First-principles data

We ran r2SCAN on BeF3Fr in Pnma, no. 62 and found that its volume is 19.3 Å³ per atom.